DFT (PBEsol) run on tetragonal WZn2Ga intermetallic [P4/mmm, #123] finished: density of states within about 0.2 eV of the Fermi level = 0.615 states/eV per atom, mean Fermi velocity = 3.989 10⁵ m/s, shear modulus (Hill average) = 55.49 GPa, Young's modulus (Hill average) = 149.5 GPa, elastic constant C11 = 197.1 GPa, elastic constant C12 = 162.2 GPa
DFT (PBEsol) run on tetragonal sodium platinum silver germanide (NaPtAgGe2) [I-4m2, #119] finished: density of states within about 0.2 eV of the Fermi level = 0.395 states/eV per atom, shear modulus (Hill average) = 15.82 GPa, Young's modulus (Hill average) = 44.36 GPa, elastic constant C11 = 111.0 GPa, elastic constant C12 = 34.67 GPa, elastic constant C13 = 73.09 GPa
rVV10 run on GaSb3STe5 [R3m], at 2 GPa finished: density of states within about 0.2 eV of the Fermi level = 0.159 states/eV per atom
LDA+SOC run on tetragonal LuScZnIn intermetallic [I4/mmm, #139] finished: density of states within about 0.2 eV of the Fermi level = 0.746 states/eV per atom